Calculated properties

| Formula | System | Theory | Remark | 0/-2 trap level above the valence band edge of 4H-SiC [eV] | -1/-2 trap level above the valence band edge of 4H-SiC [eV] |
|---|---|---|---|---|---|
| C_Si near the interface of SiO2 with the polar (0001) and (000-1) faces of 4H-SiC | interface 2: SiO2 on C-face 4H-SiC(000-1), depth in SiC: 1.4 Å, nearest neighbors of site: 4 C | DFT (r2SCAN) | one site in one model; one charge is only metastable; includes a wider rearrangement of the stack; the same calculation in HSE06 missed its lab check | 2.94 | 2.89 |